Computed values

formula	symmetry	functional	atomic volume [Å³ per atom]
OsTc₅Re₃Ge	Amm2	r2SCAN	14.3